[rev-vdW-DF2] HgSnS2 [P-6m2]: density = 5.221 g/cm³, mean nearest-neighbor separation = 2.574 Å, a-axis length = 4.126 Å, cell parameter along the c axis = 16.54 Å, average Hg-site bond length (3 nearest neighbors) = 2.447 Å